Simulation summary

When BiNaOTe (space group P4/nmm) is calculated with HISS+SOC, the volume is 22.2 Å³/atom.
When CaF2-type Al$_2$Pt is calculated with r2SCAN meta-GGA, the lattice constant a is 5.905 Å, the density is 8.036 g/cm³, the mean distance to the nearest neighbour is 2.557 Å, the shortest distance from Pt to its first shell of neighbours is 2.557 Å and the longest distance from Pt to its first shell of neighbours is 2.557 Å. Experiment gives Al2Pt (Fm-3m) a = 5.91 Å (fluorite, 298 K) and a density of 7.963 g/cm³ (X-ray).
When Mg2HgO3 (space group P-6m2) is calculated with AM05 (remark: doubtful: it includes the strain energy of another functional's geometry), the formation energy is -1.63 eV/atom.
We ran GGA-PBEsol on HgCu$_2$GeS$_2$Se$_2$ (space group C2) (remark: without LO-TO splitting) and found that its highest zone-center phonon frequency is 348 cm-1.